DFT results

At the r2SCAN+rVV10 level, cubic ZrHf3C4 (space group Pm-3m, No. 221) shows a DOS within ~0.4 eV of EF of 0.124 states/eV per atom.

According to DFT-r2SCAN, trigonal HfTi2Sr3O9 (space group P-3m1, No. 164) has an effective mass of electrons of 0.66 m0.

According to DFT-PBEsol, monoclinic Au6Sb3Te2Se (space group Cm, No. 8) has a unit-cell parameter a of 7.032 Å, a length of lattice vector b of 12.24 Å, a c lattice constant of 6.742 Å, a crystal density of 11.50 g/cm^3, an average nearest-neighbor distance of 2.713 Å and a β (conventional cell) of 110.6 °.

According to PBEsol on HSE06 bands+SOC, GaAl2P3 (space group P3m1) has an orientation-averaged electron mobility at 300 K of 435.7 cm² V⁻¹ s⁻¹, an electron mobility perpendicular to the c axis at 300 K of 432.8 cm² V⁻¹ s⁻¹, a mobility of electrons parallel to the c axis at T = 300 K of 441.6 cm² V⁻¹ s⁻¹, a directionally averaged hole mobility at 300 K of 132.5 cm² V⁻¹ s⁻¹, a μh in the basal plane at 300 K of 156.5 cm² V⁻¹ s⁻¹ and a μh (∥ c, 300 K) of 84.46 cm² V⁻¹ s⁻¹.

At the DFT-r2SCAN level, monoclinic SrLiNaBr4 (space group Cm, No. 8) shows a low-frequency dielectric constant of 6.5.

At the HLE16 level, MgSnP2 (space group I-42d) shows a theoretical Eg of 1.75 eV.

When RhAsTe (pyrite type, Pa-3) is measured, the density is 8.66 g/cm³ (298 K, X-ray density). According to DFT-r2SCAN, orthorhombic RhAsTe (space group Pmn2_1, No. 31) has a crystal density of 8.216 g/cm^3, an average nearest-neighbor distance of 2.527 Å, a unit-cell parameter a of 3.908 Å, a length of lattice vector b of 5.081 Å, a c lattice constant of 6.218 Å and a ⟨dNN⟩ (Rh site, 6-fold coordination) of 2.567 Å.

According to DFT-PBEsol, MgTe2 (space group I4/mcm) has a theoretical Eg of 0.00 eV.

At the DFT-r2SCAN level, tetragonal MnRb2Br4 (space group I4/mmm, No. 139) (remark: not the ground state; without LO-TO splitting) shows a highest-frequency Γ mode without LO–TO splitting of 162 cm^-1.

According to DFT-r2SCAN, Zr2PdAuCu2In2 (space group P-4m2) (on the lattice of Zr2PdNiCu2In2) has a theoretical Eg of 0.00 eV.

At the DFT-HSE06 level, orthorhombic Cd2STe (space group Pmn2_1, No. 31) (2 GPa) shows a lowest ω_opt(Γ) (< 0 if imaginary) of 31.79 cm^-1.

According to DFT-HSE06, orthorhombic Y4AsP2Te (space group Cmmm, No. 65) (using the Sc4AsP2Te cell parameters) has a DOS within ~0.2 eV of EF of 0.174 states/eV per atom.

At the DFT-r2SCAN level, rhombohedral AgGeP (space group R3m, No. 160) shows a formation enthalpy of 0.00 eV/atom.

According to r2SCAN+SOC, rhombohedral V2HfC2 (space group R-3m, No. 166) has a formation enthalpy of -0.69 eV/atom.

At the DFT-r2SCAN level, tetragonal Li4MgP2 (space group P4_2/mnm, No. 136) shows a crystal density of 1.792 g/cm^3, an average nearest-neighbor distance of 2.461 Å and a unit-cell parameter a of 7.070 Å.

According to PET-OMat-S (machine-learned potential), TaMn4Os (space group F-43m) has a shear modulus (VRH average) of 100.3 GPa, a Hill Young's modulus EH of 267.1 GPa, a c11 of 378.9 GPa, a c12 of 205.7 GPa, a c44 of 110.7 GPa and a polycrystalline Poisson's ratio ν (Hill average) of 0.331.

According to MS2, cubic CaHe2HfF6 (space group Fm-3m, No. 225) (remark: doubtful: it includes the strain energy of another functional's geometry) has a formation enthalpy of -3.00 eV/atom.

At the OFR2 level, NaAuSnSe2 (space group P2/c) shows a theoretical Eg of 0.42 eV.

According to DFT-PBEsol, Y3InN (space group Pm-3m) (+0.75% biaxial strain in the (001) plane) has an electron-phonon resistivity at 300 K of 23.4 micro-ohm cm.

According to DFT-r2SCAN, Rb2LuGaBr6 (space group R-3) has a volume per atom of 36.2 Å³/atom.

At the DFT-PBEsol level, tetragonal Sn2SrBaN4 (space group I-4, No. 82) (-0.5% [110] uniaxial strain) (remark: doubtful) shows a mean clamped-ion dielectric constant of 6.803 and a long-wavelength index of refraction (isotropic average) of 2.608.

At the DFT-r2SCAN level, V9Ti2Re (space group Cmmm) shows a DOS within ~0.4 eV of EF of 1.400 states/eV per atom.

According to evGW0@r2SCAN, monoclinic AlGaNSb (space group Cc, No. 9) has a theoretical smallest valence-to-conduction band gap at the same k-point of 1.567 eV.

According to DFT-r2SCAN, cubic PdCaTe (space group F-43m, No. 216) has a mh* (harmonic average over directions) of 0.127 m0.